Nb impurity in AlMo3 [Pm-3n] (chemical-potential range limited by precipitation of the pure elements or by vacancies forming spontaneously, without other compounds as competing phases) was studied in PBEsol on r2SCAN geometries (remark: the same calculation in r2SCAN missed its lab check; this route is in doubt), where its activation energy for Mo-vacancy-mediated diffusion at equilibrium under Mo-rich conditions, referenced to the most stable site equals 6.79 eV and its equilibrium activation energy Q for diffusion via Mo vacancies in the Al-rich limit, measured from its lowest-energy site equals 6.48 eV.